Simulation summary

alpha-nitrogen (No. 205)
functional: DFT-LDA
total-energy difference E − E_P63/mmc: -10.88 meV atom⁻¹

cubic Mn3Sn (No. 223)
functional: HSE06 hybrid DFT
remark: not the ground state; doubtful: it includes the strain energy of another functional's geometry
total-energy difference E − E_P63/mmc: 18.01 meV atom⁻¹

orthorhombic Zr2N2Te (No. 71)
functional: BLYP
remark: doubtful: it includes the strain energy of another functional's geometry
total-energy difference E − E_P63/mmc: -22.65 meV atom⁻¹

hexagonal lithium peroxide (No. 194), wurtzite-type initial configuration
functional: PBEsol+D3(BJ)
remark: doubtful: it includes the strain energy of another functional's geometry
total-energy difference E − E_P63/mmc: 591.4 meV atom⁻¹

orthorhombic HfSb (No. 63)
functional: PET-OMat-S (machine-learned potential)
total-energy difference E − E_P63/mmc: -109.1 meV atom⁻¹

rhombohedral Pt2Sn3 (No. 167)
functional: DFT (PBEsol)
total-energy difference E − E_P63/mmc: 68.43 meV atom⁻¹

CaH2 (Fm-3m)
functional: SevenNet-l3i5 (machine-learned potential)
total-energy difference E − E_P63/mmc: -83.43 meV atom⁻¹

hexagonal zinc telluride (No. 194), unrelaxed symmetry: Cmcm
functional: PET-MAD-S 1.6 (machine-learned potential)
total-energy difference E − E_P63/mmc: 0.00 meV atom⁻¹